Simulation summary

DFT (r2SCAN) predicts that LaTiPd6 in P4/mmm has a resistivity times mean free path along worst axis of 29.2 ×10⁻¹⁶ Ω m².

hybrid DFT (HSE06) gives NaSr2Cd2Sb3 (sodium strontium cadmium antimonide) in Pnma, No. 62 a calculated least direct gap of 0.73 eV, a calculated band gap with spin-orbit coupling of 0.53 eV and a calculated least direct gap with spin-orbit coupling of 0.53 eV.

DFT (r2SCAN) gives Ba3Sb2O6 in C2/m an electrons per atom (filled shells, Ba 5p) of 5.9, a band centre from the valence band top (filled shells, Ba 5p) of -13.28 eV, an electrons per atom (filled shells, Sb 5s) of 1.4, a band centre from the valence band top (filled shells, Sb 5s) of -7.23 eV, an electrons per atom (filled shells, Sb 5p) of 1.6 and a band centre from the valence band top (filled shells, Sb 5p) of -4.60 eV.

r2SCAN+rVV10 gives C15H12O2S in P-1, No. 2 an elastic constant (C24) of 4.3 GPa, an elastic constant (C25) of -1.3 GPa, an elastic constant (C26) of -0.8 GPa, an elastic constant (C34) of 1.9 GPa, an elastic constant (C35) of -0.5 GPa and an elastic constant (C36) of 0.6 GPa.

r2SCAN+rVV10 gives C4H6O3 in P21/c, No. 14 a calculated least direct gap of 6.68 eV.

DFT (r2SCAN) predicts that CaPdGaGe2 (calcium palladium gallium germanide) in I4mm, No. 107 has a width of hyperbolic range of 0.00 eV and a mean interband ε2 from 800 to 2500 nm of 63.

r2SCAN+rVV10 gives C9H12OS5 in P-1, No. 2 an electrons per atom (filled shells, C 2p) of 2.8, a band centre from the valence band top (filled shells, C 2p) of -5.64 eV, an electrons per atom (filled shells, H 1s) of 0.7, a band centre from the valence band top (filled shells, H 1s) of -5.73 eV, an electrons per atom (filled shells, O 2p) of 4.4 and a band centre from the valence band top (filled shells, O 2p) of -3.94 eV.

DFT (r2SCAN) predicts that Pd2PtSn2 in Cmc21 has a nearest neighbours (Pd–Sn) of 2.68 Å and a nearest neighbours (Pt–Sn) of 2.68 Å.

r2SCAN+rVV10 gives SrLaAuS3 (strontium lanthanum gold sulfide) in P21/m, No. 11 a field gradient Vzz (Sr) of 2.71 ×10²¹ V/m², a field gradient's asymmetry (Sr) of 0.42, a quadrupole coupling size (Sr) of 20.0 MHz, a highest NQR line (Sr) of 3.28 MHz, a field gradient Vzz (La) of 3.83 ×10²¹ V/m² and a field gradient's asymmetry (La) of 0.16.

r2SCAN+U gives Rb3Co2PaO6 (rubidium cobalt protactinium oxide) in C2/m, No. 12 an electron mass (at 6° from a) of 5.6 m_e, an electron mass (along b) of 7.3 m_e and an electron mass (at 6° from the normal to the ab plane) of 25 m_e.

DFT (r2SCAN) gives potassium thorium phosphate (KTh2(PO4)3) in C2/c, No. 15 an elastic constant (C44) of 46.2 GPa, an elastic constant (C55) of 52.5 GPa, an elastic constant (C66) of 34.6 GPa, an elastic constant (C15) of 1.7 GPa, an elastic constant (C25) of 7.5 GPa and an elastic constant (C35) of 0.9 GPa.

DFT (r2SCAN) predicts that ordered K1.5Na0.5SO3 in P-3m1, No. 164 has a nearest neighbours (S–O) of 1.53 Å, a nearest neighbours (Na–O) of 2.39 Å and a nearest neighbours (K–O) of 2.74 Å.

DFT (r2SCAN) predicts that CMo2Si2Sr in P4/mmm, No. 123 has a mean Bader basin volume (Sr) of 16.8 Å³, a mean Bader basin volume (Mo) of 15.5 Å³, a mean Bader basin volume (Si) of 19.9 Å³ and a mean Bader basin volume (C) of 11.7 Å³.

DFT (r2SCAN) predicts that ThSi2-type barium digermanide has a width of hyperbolic range of 0.00 eV and a mean interband ε2 from 800 to 2500 nm of 28.

r2SCAN+rVV10 predicts that Ge3SbTe4Y8 in R-3m, No. 166 has a width of hyperbolic range of 0.00 eV and a mean interband ε2 from 800 to 2500 nm of 4.5.

DFT (r2SCAN) predicts that Nb3AlB4 in Pmmm has a mean interband ε2 from 800 to 2500 nm of 29.